r²SCAN predicts that CaNi2In2 (I4/mmm, #139) has an energy of formation of -0.23 eV/atom.

PET-OMat-S (machine-learned potential) gives the Ti_W⁰ defect in Zr3TiWSi3 (P-6c2, #188) (32-atom cell, from the pure elements) a defect formation energy of -1.01 eV.

GGA-PBEsol gives Ca7Pd2Au2 (Imm2) a density of states within about 0.4 eV of the Fermi level of 0.526 states/eV per atom.

r²SCAN gives the Te_Se⁰ defect in Cd6S2Se3Te (P31m, #157) (36-atom cell) a mean outward shift of the defect site's first shell of neighbours of 0.133 Å and a largest shift of a host atom of 0.164 Å.

r²SCAN gives LaCu2Al3 (P6/mmm) a lattice constant a of 5.456 Å and a lattice constant c of 4.097 Å.

vdW-DF3-opt1 gives the (101) surface plane of KRh2P2 (I4/mmm, #139) (11.1 Å film) a density of states within about 0.2 eV of the Fermi level of 0.484 states/eV per atom.

MS-PBEl predicts that the H_i⁰ defect in Hf5NbN6 (P-6m2, #187) (48-atom cell, from the pure elements) (remark: doubtful: it includes the strain energy of another functional's geometry) has a defect formation energy of 0.41 eV.

PBEsol+DMFT predicts that the v_As⁰ defect (site 3 of 3) in La2MnPt3As4 (P-4m2, #115) (30-atom cell) (remark: not the ground state) has a largest lasting moment of a d shell in the paramagnet of 3.805 μB and a largest instantaneous moment of a d shell of 3.909 μB.